Computed values

Crystal  Space group  System  Theory  Remark  Phonon thermal conductivity at 300 K and a defect density of 1 × 10¹⁷ cm⁻³ [W/mK]  Lattice thermal conductivity (LTC) with 1 × 10^18 defects/cm^3 at T = 300 K [W/mK]  κ$_{L}$ at 300 K with 1 × 10¹⁹ defects/cm³ [W/mK]  Lattice thermal conductivity (LTC) with 1 × 10^20 defects/cm^3 at T = 300 K [W/mK]
3C-SiC  F-43m  Pb on Si's site, neutral  HSE06 (partly with r2SCAN force constants) + T-matrix and Boltzmann transport  the same calculation in r2SCAN missed its lab check; from a small supercell, whose images affect the defect strongly  535  502  388  178